r²SCAN+rVV10 run on CsInSnCl6 (P312, no. 149) finished: cesium 5p occupation number per atom = 6.0, normalized first moment of the occupied Cs 5p projected density of states about the VBM = -7.03 eV, indium 5s occupation number per atom = 0.8, normalized first moment of the occupied In 5s projected density of states about the VBM = -7.03 eV, indium 5p occupation number per atom = 1.4, tin 5s occupation number per atom = 2.0